compound  space group  system  theory  surface energy γ [J m⁻²]
Al9 Rh3 Sc2  C2/c  (023) surface  r2SCAN  1.88
Ga6 Gd1 O36 Sc1 Y16  Cm  (11-1) surface  r2SCAN  1.14